DFT results

delta-Al3Pd2 ((10-11) single crystal, in-plane transport perpendicular to [-12-10], fully diffuse surface scattering (p = 0)) was studied in r²SCAN + a Boltzmann size-effect model (remark: not checked against measurements; its bulk resistivity comes from a calculation that missed its lab check), where its 295 K resistivity of a 5 nm-thick film equals 27.4 μΩ-cm, its 295 K resistivity of a 10 nm-thick film equals 18.0 μΩ-cm and its 295 K resistivity of a 20 nm-thick film equals 12.7 μΩ-cm.